First-principles data

1. BiAg₂SbF₈ [No. 139]: GGA-PBEsol elastic-constant Debye temperature T_D 259.1 K
2. Nb₅Ta₄Hf [No. 123], (101) slab, 12.9-Å-thick slab: GGA-PBEsol specific surface energy 2.5 J m-2
3. Nb₃Hf₂C₂N₃ [No. 12], (100) slab, 4.6-Å-thick slab: GGA-PBEsol density of electronic states g(E) within roughly 0.2 eV on either side of the Fermi level 0.827 states/eV per atom
4. PbSn2Te3 [Immm], (010) surface, 9.5 Å film: SCAN+rVV10 IP 4.3 eV
5. Hf2Ta3Nb2C7 [R-3m], Zr substituting for Ta (site 1 of 2), 16.7% Zr: r²SCAN unit-cell edge length a 3.203 Å, unit-cell parameter c 54.97 Å, average distance from the impurity site to the 6 nearest atoms 2.321 Å, change in cell volume per atom 1.101 %
6. Mg2YPd [Cmcm], (001) surface, 12.4 Å film: r²SCAN mean nearest-neighbour (NN) spacing 2.780 Å, geometric slab thickness excluding atomic radii 11.37 Å, min. internuclear distance 2.666 Å
7. tetradymite-type Sb2SeTe2 [R-3m], Ga substituting for Sb, 1 in 14: rVV10 energy of substitution 0.1 eV
8. LaBa₃S₄ [No. 13]: HSE calculated bandgap energy 0.0 eV
9. CoNb₃ [No. 223], Rh_Co defect, substituted fraction x = 1/8: HSE energy of substitution -2.0 eV
10. Ni₅CrC₂N₂ [No. 8]: GGA-PBEsol power reflection coefficient at 589 nm 56.80 %, index of refraction at 589 nm 2.929, extinction coefficient at 589 nm 3.418, index of refraction at 193 nm 1.801, extinction coefficient at 193 nm 1.905
11. La2PdAl2 [C2/m], Ga substituting for Al (4-fold site), 1 in 12: r²SCAN density of electronic states g(E) within roughly 0.4 eV on either side of the Fermi level 0.748 states/eV per atom
12. BiRh₂Ba₃O₉ [No. 164], Cᵢ× defect, supercell of 30 atoms: TM total magnetic moment per cell 2 μ_B, highest spin moment of any atom 0.643 μ_B
13. AlZn₄Ca₂Ge₃ [No. 115]: vdW-DF-cx density of electronic states g(E) within roughly 0.4 eV on either side of the Fermi level 0.194 states/eV per atom
14. ordered HfS₁.₇₅Se₀.₂₅ [No. 8]: r2SCAN+rVV10 calculated minimum direct band gap 1.273 eV
15. BiAl₂Pd₉ [No. 123], V_Al× defect, relative to the pure elements, supercell of 48 atoms: r²SCAN formation enthalpy 3.5 eV
16. InAg₂Y₃ [No. 123], (101) slab, 13.7-Å-thick slab: HSE density of electronic states g(E) within roughly 0.2 eV on either side of the Fermi level 0.568 states/eV per atom
17. Cd2Hg2ZnS5 [I-4m2], (100) surface, 6.1 Å film: HSE conduction band minimum below the vacuum level 4.0 eV
18. Co₅Ta [No. 65]: DFT-LDA (remark: doubtful: it includes the strain energy of another functional's geometry) enthalpy of formation -0.1 eV/atom
19. Sr2RuNiSi2 [P-4m2]: GGA-PBEsol compression modulus 38 GPa
20. MoSc₃O₆ [No. 148], Hf_Sc defect, substituted fraction x = 1/12: GGA-PBEsol energy of substitution 1.3 eV
21. CrNaK₂H₆ [No. 225], (110) slab, 5.7-Å-thick slab: GAM highest spin moment of any atom 3.127 μ_B
22. ordered Mg₀.₂Cd₀.₈Se₀.₂Te₀.₈ [No. 8], As_Te defect (site 3 of 4), substituted fraction x = 1/12: GGA-PBEsol energy of substitution 1.8 eV
23. Sn₃TeSeS₄, nanosheet: HSE03 calculated bandgap energy 1.5 eV
24. Ga₂NiSc [No. 63], (010) slab, 9.5-Å-thick slab: GGA-PBEsol vacuum work function 3.5 eV